First-principles data

LaAuIn intermetallic (P-62m, hexagonal) by r2SCAN -> εd of occupied Au states -5.08 eV
manganese gold antimonide MnAuSb (F-43m, cubic) by r2SCAN -> εd of occupied Au states -6.22 eV